* a Ge dangling bond (backed by three Ge) near the interface of HfO2 on Ge(001), 0.7 Å into the Ge from interface 2, the lower (001) face of Ge against HfO2, total charge 0, reaction: Ge-H + H′2 → Ge-H′ + HH′: HSE06 (remark: one path at one site in one model; an end point may not be fully relaxed; the path dips below its start; not checked against measurements) reactant-state energy measured from the neutral passivated site and a gas-phase H2 molecule at infinite separation 0.11 eV
* bilayer of BiTeI (I-Bi-Te from the bottom) on BiTeI (Te-Bi-I from the bottom) sliding from AbC AcB to AbC BaC stacking, sites lettered from the bottom, anions in capitals: LDA (remark: not checked against measurements) shear domain wall energy γDW from the Frenkel-Kontorova model 0.468 eV/nm, tensile domain wall energy (Frenkel-Kontorova model) 0.786 eV/nm, width of a tensile domain wall in the Frenkel–Kontorova model 4.87 nm
* the reaction Al(EtCp)(CH3)2* → Al(CH3)2* + (EtCp)* on Al-terminated Ni2Al3(10-11): rev-vdW-DF2 Al-C bond length in the transition state (breaking bond) 2.60 Å, ν_imag of the transition state (magnitude, slab frozen) 51 cm^-1, Q_ads^TS (Bader, net) -1.85 e, ZPE correction to the forward barrier -0.01 eV
* 4H-SiC (P63mc), complex formed by a carbon vacancy and a substitutional oxygen impurity at the carbon site, on the hexagonal site of C and the quasi-cubic site of C, net spin 1 μB at charge +1 and 0 μB at charge 0: r2SCAN (remark: such energies were too low in their lab check) vertical optical emission energy, conduction band to defect, charge +1 before capture 0.78 eV, vertical optical ionization energy, electron to the conduction band, initial charge state 0 1.74 eV, Eem for hole capture at q = 0 (vertical, if radiative) 0.87 eV, vertical valence-band-to-defect transition energy, initial charge +1 1.83 eV
* a-InZnO (In:Zn = 1:1), In atom (bonded to 5 O; 2.95 Å from the defect) at an O vacancy holding two H (charge +2; as one H on metal and a hydroxyl; the missing O was bonded to 2 In and 2 Zn; nearest metals Zn at 1.9 Å, In at 2.1 Å, Zn at 2.6 Å, In at 3.0 Å and In at 3.6 Å): HSE06 on r²SCAN geometries (remark: such values missed their lab check, which had only other elements; a learned potential made the glass) quadrupole coupling constant C_Q of ¹¹⁵In -111 MHz
* C (Fd-3m), tungsten on a lattice site, net spin 1 μB at charge +1 and 2 μB at charge 0: r2SCAN (remark: such values missed their lab check) reorganisation energy λ for q = +1, starting at the q = 0 equilibrium geometry 0.07 eV, Huang–Rhys factor for lattice relaxation after the charge-state change 0 → +1, evaluated in charge state +1 0.94, 1D effective phonon energy ħΩ, charge +1, +1/0 CCD 69 meV, reorganisation energy λ for q = 0, starting at the q = +1 equilibrium geometry 0.08 eV, Huang–Rhys factor for lattice relaxation after the charge-state change +1 → 0, evaluated in charge state 0 1.0, 1D effective phonon energy ħΩ, charge 0, +1/0 CCD 78 meV
* amorphous SiO2 on amorphous InGaZnO4, O atom (bonded to 3 Si at 1.74 to 1.77 Å; 4.5 Å from the defect's centre; 5.7 Å into the amorphous SiO2 from the interface) at an O vacancy (charge +2; 3.2 Å into the amorphous SiO2 from the interface) in a stack: r²SCAN ΔSCF on HSE06 geometries (remark: atoms' shifts narrowly missed their lab check; one small model of the interface; includes a wider rearrangement of the stack; atoms move off their sites; includes this model's interface dipole; not converged with the cell's size) O 1s core-level shift with respect to the mean binding energy in the interior of a-InGaZnO4 without the defect 4.76 eV
* O interstitial near the HfO2/GaN(0001) interface, 0.3 Å into the GaN from interface 1, the Ga face, (0001), of GaN against HfO2, bonded to 1 Ga + 1 N at charge 0, bonded to 1 Ga + 2 Hf at charge -2: HSE06 (remark: one site in one model; the defect moves or rebonds away from this site; its depth differs with its charge; this method missed its lab check; includes rebonding) mass-weighted structural difference between the equilibrium geometries in charge states 0 and -2 11.8 amu^½ Å
* wurtzite AlN (P63mc), B on Al's site next to Ga on Al's site, charge +1, spin 1/2, about C1 symmetry, nucleus: N with 4 Al at 1.87 to 1.90 Å, 2.9 Å from the atom with the most spin, the lower in isotropic coupling's size of 2 such: HSE06 ¹⁴N principal hyperfine coupling constant (smallest in magnitude) 1.40 MHz, ¹⁴N HFC principal value Aii (second largest in magnitude) 1.41 MHz, ¹⁴N hyperfine A-tensor eigenvalue with the largest absolute value 8.09 MHz, core contribution to A_iso(¹⁴N) -2.05 MHz
* Si(001)-2×1 topped by a layer of Ge and otherwise clean, reaction AsH* → As* + H* (decomposition of an adsorbed fragment; the group's H moves to a surface Ge atom that is bonded to its site) bridging neighbouring atoms of two dimers in one row (Ge and Ge), 2.36 nm² cell: transition-state theory on r²SCAN+rVV10 (remark: this method missed its lab check on barriers) common logarithm of the barrier-crossing rate coefficient in s⁻¹ at 400 °C 6.0, common logarithm of the barrier-crossing rate coefficient in s⁻¹ at 600 °C 7.5, common logarithm of the barrier-crossing rate coefficient in s⁻¹ at 800 °C 8.5, common logarithm of the barrier-crossing rate coefficient in s⁻¹ at 1000 °C 9.2
* a-InGaO (In:Ga = 1:2), O atom (bonded to 1 In and 2 Ga; 2.63 Å from the defect) at an O vacancy holding one H (charge +1; as H on metal; the missing O was bonded to 3 Ga; nearest metals Ga at 1.7 Å, Ga at 1.9 Å, Ga at 2.2 Å, In at 3.2 Å and Ga at 3.7 Å): LAK on r²SCAN geometries (remark: such values missed their lab check; a learned potential made the glass; includes a lasting rearrangement of the glass) nuclear quadrupole coupling constant C_Q of ¹⁷O 5.11 MHz
* MgZnSe2 (P-4m2), interstitial Si, an ordered alloy, in the growth that favours it most, with chemical potentials relative to the elements of 0 eV for Si: r²SCAN+rVV10 with HSE06 band edges (remark: a lower state may be missing; not checked against measurements) E_form at the VBM (q = +2) 0.59 eV, E_form at the VBM (q = +1) 2.01 eV, E_form at the VBM (q = 0) 3.59 eV, E_form at the VBM (q = -1) 6.43 eV, E_form at the VBM (q = -2) 9.23 eV, formation energy for EF in the middle of the band gap 3.48 eV